Calculated properties

LaScTe (#129), (100) facet, 11.1 Å thick; r2SCAN; work function: 3.05 eV
Ta2C (Fd-3m), (001) surface, 8.8 Å film; optB88-vdW (remark: doubtful: it includes the strain energy of another functional's geometry); γ_surf: 2.59 J/m^2
LaY3O4I4 (#107); HSE06@PBE; theoretical Eg: 4.47 eV
TiSiO4 (#65); PBE; electron band mass: 0.83 m_e